Simulation summary

| Compound | Symmetry | System | Method | Remark | Result |
|---|---|---|---|---|---|
| decomposition of adsorbed Al(Me-amd)I2 into adsorbed Al(Me-amd)I and one iodine adatom on the Al/Co-terminated (110) surface of CoAl | - | Me-amd: N,N'-dimethylacetamidinate | optB88-vdW//rev-vdW-DF2 | the same calculation in rev-vdW-DF2 missed its lab check | saddle-point energy with respect to the gaseous reactant -3.27 eV |
| BAs | No. 216 | (110) antiphase boundary, periodic faults 30 Å apart, after lateral sliding from ideal registry, at −3% strain along the plane normal, accounting for work done against the constant load | r²SCAN | not checked against measurements | computed band gap reduction 0.308 eV; valence band maximum relative to that of the perfect crystal 0.019 eV; conduction band offset relative to the perfect crystal (positive upward) -0.289 eV |
| non-crystalline SiO2 with 4.1 surface OH groups per square nanometer | - | reaction O-H* + MoO2Cl2 → O-MoO2Cl* + HCl at a full inhibitor layer of pyridine (bound by pyridine → pyridine*; 2.1 per nm²), 1.45 nm² periodic slab, gas held at 10 Pa | transition-state theory on rev-vdW-DF2//r2SCAN+rVV10 | not checked against measurements; one patch of a glass that a learned potential made; the slab has a lower form; with estimated vibrations | Arrhenius Ea of the reaction from the adsorbed state at 400 °C 0.90 eV; log10(k/s⁻¹) from the adsorbed state at 400 °C 6.5; log kb (base 10, backward reaction, s⁻¹) at 400 °C 12.7; log10 of the fraction of impinging molecules that react at 400 °C -4.7 |
| C2H5 adsorbate on Mo(110) | - | - | rev-vdW-DF2 | - | d(C_ads–Mo_surf), shortest 2.26 Å; d(H_ads–Mo_surf), shortest 2.05 Å; longest C-H bond length in the adsorbate 1.16 Å; internal C-C bond length of the adsorbate 1.52 Å |
| the gas-phase reaction AlFCl2 → AlCl2 + F | - | - | ωB97M(2)//PBE0-D3(BJ) | not checked against measurements | bond dissociation enthalpy (BDE) at 298 K 634.7 kJ mol⁻¹ |
| Si | - | Se substitutional (SeSi), total spin moment of 0 μB in the +2 charge state and 1 μB in the +1 charge state | HSE06 | such barriers missed their lab check, and real ones can be far lower | Marcus barrier for hole capture in charge state +1 2.28 eV |
| nickel germanide Ni2Ge | No. 194 | r2SCAN-relaxed structure | LAK | the lattice has imaginary phonons at 295 K in one or more functionals | a-axis ρ₀λ figure of merit in the constant-mean-free-path approximation 7.80 ×10⁻¹⁶ Ω m²; c-axis ρ₀λ figure of merit in the constant-mean-free-path approximation 10.5 ×10⁻¹⁶ Ω m²; ρ×λ figure of merit (constant mean free path, from the isotropic average of the conductivity tensor) 8.54 ×10⁻¹⁶ Ω m² |
| amorphous In-Ga-Zn oxide (In:Ga:Zn = 10:1:1) | - | In atom (neighbours O at 2.13, 2.15, 2.16 and 2.17 Å; H at 1.82 Å; nearest metal In at 3.17 Å; 1.82 Å from the defect) at an O vacancy holding one H (charge -1; as H on metal; the missing O was bonded to 3 In; nearest metals In at 2.1 Å, In at 2.2 Å, In at 2.3 Å, In at 2.6 Å and In at 3.6 Å) | HSE06 ΔSCF on r2SCAN geometries | not checked against measurements; a learned potential made the glass; it may ionize in a larger cell; metals trap two of the electrons, and in HSE06 such forms are almost never as stable as charge +1; without the cell's charged background, about 0.2 eV higher per unit of positive charge | In 3d chemical shift in binding energy, referenced to the average of all In sites in the defect-free film 0.37 eV |